{"formula": "gaseous SiH(NHMe)", "case": "name: hydrido(methylamido)silicon", "xc": "ωB97M-V//ωB97X-D3(BJ)", "multiplicity of the most stable spin state": 1}
{"formula": "gaseous Ni(OMe)2", "case": "name: dimethoxonickel", "xc": "ωB97M-V//ωB97X-D3(BJ)", "multiplicity of the most stable spin state": 3}
{"formula": "gaseous GaMe2", "xc": "ωB97M-V//PBE0-D3(BJ)", "multiplicity (2S + 1) of the ground state": 2}
{"formula": "gaseous Cr(CO)2⁻", "case": "anion of: dicarbonylchromium", "xc": "ωB97M-V//ωB97X-D3(BJ)", "remark": "a ground state's spin is unsure; spin-contaminated", "multiplicity of the most stable spin state": 4}
{"formula": "gaseous Mo(CO)(N2)", "case": "name: carbonyl(dinitrogen)molybdenum", "xc": "ωB97M-V//ωB97X-D3(BJ)", "remark": "a ground state's spin is unsure", "multiplicity of the most stable spin state": 5}
{"formula": "gaseous MnBr3", "xc": "ωB97M-V//PBE0-D3(BJ)", "multiplicity (2S + 1) of the ground state": 5}
{"formula": "gaseous Zn(EtCp)⁺", "case": "cation of: (ethylcyclopentadienyl)zinc", "xc": "ωB97M-V//ωB97X-D3(BJ)", "multiplicity of the most stable spin state": 1}
{"formula": "gaseous FeBr(CO)", "case": "name: bromo(carbonyl)iron", "xc": "ωB97M-V//ωB97X-D3(BJ)", "multiplicity of the most stable spin state": 4}
{"formula": "gaseous NbO(OH)⁻", "case": "anion of: hydroxooxoniobium", "xc": "ωB97M-V//ωB97X-D3(BJ)", "remark": "a ground state's spin is unsure", "multiplicity of the most stable spin state": 4}
{"formula": "gaseous HfMe⁺", "case": "cation of: methylhafnium", "xc": "ωB97M-V//ωB97X-D3(BJ)", "remark": "spin-contaminated", "multiplicity of the most stable spin state": 1}
{"formula": "gaseous MoOCl(NEtMe)⁺", "case": "cation of: chloro(ethylmethylamido)oxomolybdenum", "xc": "ωB97M-V//ωB97X-D3(BJ)", "multiplicity of the most stable spin state": 2}
{"formula": "gaseous V(iPr)Cl3", "xc": "ωB97M-V//PBE0-D3(BJ)", "multiplicity (2S + 1) of the ground state": 2}
{"formula": "gaseous RuOBr2", "case": "name: dibromooxoruthenium", "xc": "ωB97M-V//ωB97X-D3(BJ)", "remark": "a ground state's spin is unsure", "multiplicity of the most stable spin state": 1}
{"formula": "gaseous CoCp(CO)", "xc": "ωB97M-V//ωB97X-D3(BJ)", "lowest-energy spin multiplicity": 3}
{"formula": "gaseous Mo(CO)5(PMe3)", "xc": "ωB97M-V//PBE0-D3(BJ)", "multiplicity (2S + 1) of the ground state": 1}
{"formula": "gaseous ZnMe⁻", "case": "anion of: methylzinc", "xc": "ωB97M-V//ωB97X-D3(BJ)", "multiplicity of the most stable spin state": 1}
{"formula": "gaseous ReOF", "case": "name: fluorooxorhenium", "xc": "ωB97M-V//ωB97X-D3(BJ)", "multiplicity of the most stable spin state": 3}
{"formula": "gaseous Mo(cod)(CO)⁺", "case": "cation of: carbonyl(1,5-cyclooctadiene)molybdenum", "xc": "ωB97M-V//ωB97X-D3(BJ)", "multiplicity of the most stable spin state": 2}
{"formula": "gaseous CoHBr", "xc": "ωB97M-V//PBE0-D3(BJ)", "multiplicity (2S + 1) of the ground state": 4}
{"formula": "gaseous ReCp(CO)2(N2)", "xc": "ωB97M-V//PBE0-D3(BJ)", "multiplicity (2S + 1) of the ground state": 1}
{"formula": "gaseous HfCpH2⁻", "case": "anion of: (cyclopentadienyl)dihydridohafnium", "xc": "ωB97M-V//ωB97X-D3(BJ)", "remark": "a ground state's spin is unsure", "multiplicity of the most stable spin state": 1}
{"formula": "gaseous SbO⁻", "case": "anion of: antimony monoxide", "xc": "ωB97M-V//ωB97X-D3(BJ)", "multiplicity of the most stable spin state": 3}
{"formula": "gaseous NCl2⁺", "case": "cation of: nitrogen dichloride", "xc": "ωB97M-V//ωB97X-D3(BJ)", "multiplicity of the most stable spin state": 1}
{"formula": "gaseous MoOCl", "xc": "ωB97M-V//PBE0-D3(BJ)", "multiplicity of the electronic ground state": 4}
{"formula": "gaseous CHI", "case": "name: iodomethylene", "xc": "ωB97M-V//ωB97X-D3(BJ)", "remark": "a ground state's spin is unsure", "multiplicity of the most stable spin state": 1}
{"formula": "gaseous Co(iPr-amd)⁻", "case": "anion of: (N,N'-diisopropylacetamidinato)cobalt", "xc": "ωB97M-V//ωB97X-D3(BJ)", "remark": "a ground state's spin is unsure", "multiplicity of the most stable spin state": 4}
{"formula": "gaseous Fe(allyl)⁻", "case": "anion of: (allyl)iron", "xc": "ωB97M-V//ωB97X-D3(BJ)", "multiplicity of the most stable spin state": 5}
{"formula": "gaseous FeCl2(CO)2⁺", "case": "cation of: dicarbonyldichloroiron", "xc": "ωB97M-V//ωB97X-D3(BJ)", "remark": "a ground state's spin is unsure", "multiplicity of the most stable spin state": 6}
{"formula": "gaseous RuBr", "xc": "ωB97M-V//PBE0-D3(BJ)", "remark": "spin-orbit coupling is treated only roughly", "multiplicity (2S + 1) of the ground state": 4}
{"formula": "gaseous CoCp(CO)(N2)", "xc": "ωB97M-V//PBE0-D3(BJ)", "remark": "a ground state's spin is unsure", "multiplicity (2S + 1) of the ground state": 1}
{"formula": "gaseous IrBr3", "case": "name: iridium tribromide", "xc": "ωB97M-V//ωB97X-D3(BJ)", "multiplicity of the most stable spin state": 3}
{"formula": "gaseous ReCp(CO)2(PEt3)", "xc": "ωB97M-V//PBE0-D3(BJ)", "multiplicity (2S + 1) of the ground state": 1}